NiAs-type MgS; DFT-r2SCAN; heat of formation -1.65 eV/atom [experimental value: MgS (Fm-3m): formation enthalpy -346 kJ/mol (298.15 K)]
MgFeF4 (space group Cmmm); r²SCAN+U; atomic volume 11.6 Å^3/atom
MgO (space group Fm-3m, cubic); DFT-r2SCAN; D_calc 3.60 g/cm3; signed distance to the hull of all other phases (positive above) -1570 meV/atom; cohesive energy E_c 5.25 eV/atom [experimental value: density 3.58 g/cm³ (magnesia), cohesive energy 1013 kJ/mol (sum over several changes of state)]
KLiWO4 (space group P63, hexagonal); r²SCAN+rVV10; magnetic moment 0.00 μ_B/atom
rock-salt CsF (space group Fm-3m); DFT-r2SCAN; D_calc 4.65 g/cm3; cohesive energy E_c 3.64 eV/atom [experimental value: density 4.64 g/cm³ (single crystal), cohesive energy 711 kJ/mol, or 3.68 eV per atom (heats of formation)]
LiLuZnAs2 (space group P3m1, trigonal); r²SCAN+rVV10; D_calc 6.86 g/cm3; signed distance to the hull of all other phases (positive above) 41 meV/atom; cohesive energy E_c 3.81 eV/atom
Rb3(SO4)F (space group P-43m, cubic); DFT-r2SCAN; heat of formation -2.19 eV/atom
ThHfBr8 (space group I-4m2, tetragonal); r²SCAN+rVV10; atomic volume 29.5 Å^3/atom
Li4NbSe2Cl3 (space group R-3m, rhombohedral); DFT-HSE06; calculated smallest direct gap 1.59 eV
NaBa2MnH6 (space group Fm-3m, cubic); DFT-PBE; atomic volume 13.1 Å^3/atom
BaSr3CuO5 (space group Cmcm, orthorhombic); DFT-r2SCAN; heat of formation -2.49 eV/atom
CsVF3 (space group R-3m, rhombohedral); DFT-r2SCAN; D_calc 4.71 g/cm3; signed distance to the hull of all other phases (positive above) -21 meV/atom; cohesive energy E_c 4.67 eV/atom
CuGaI4 (space group P-42c, tetragonal); r²SCAN+rVV10; heat of formation -0.45 eV/atom
SrRuOF4 (space group C2/c, monoclinic); a test of r²SCAN's magnetic order (no splitting calculated); average altermagnetic spin splitting (HSE06) 0.000 eV
U2Ru5B4 (space group Pbam, orthorhombic); DFT-r2SCAN; atomic volume 12.6 Å^3/atom
Lu3ScO6 (space group R-3, rhombohedral); DFT-PBEsol; calculated E_gap 4.15 eV
Ta2CN (space group R-3m, rhombohedral), compare: mixture; RPBE; V_0 (RPBE) 11.26 Å^3/atom; ΔE_f (RPBE) -0.665 eV/atom
PbPdF6 (space group R-3, rhombohedral); DFT-HSE06; calculated E_gap 3.35 eV
NaLa3SnS3 (space group Pm-3m, cubic); r²SCAN+rVV10; D_calc 4.80 g/cm3; signed distance to the hull of all other phases (positive above) 113 meV/atom; cohesive energy E_c 5.14 eV/atom; DOS at E_F 0.05 per eV per atom
BeAlB (space group F-43m, cubic); DFT-r2SCAN; D_calc 2.56 g/cm3; cohesive energy E_c 4.61 eV/atom; DOS at E_F 0.01 per eV per atom
MnBe2P2 (space group P-4m2); r²SCAN+rVV10; magnetic moment 0.00 μ_B/atom
Na2Mo3O10 (space group Fmm2); DFT-r2SCAN; D_calc 4.44 g/cm3; cohesive energy E_c 5.25 eV/atom
CoPt2Se4 (space group Fd-3m, cubic), j: 0.44, double counting: fixed, kelvin: 600; PBEsol+DMFT at 600 K with J = 0.44 eV and a fixed double counting, paramagnetic; energy gap from paramagnetic DMFT 0.0 eV; DMFT mass enhancement 1/Z 1.5; DMFT-calculated electronic heat capacity coefficient per f.u. 15.2 mJ/(mol K²); largest long-lived local moment along one axis in paramagnetic DMFT 0.4 Bohr magnetons; largest equal-time local moment along one axis in DMFT 1.45 Bohr magnetons
Sr4Mn2O7 (space group C2/m, monoclinic); DFT-r2SCAN; magnetic moment 0.00 μ_B/atom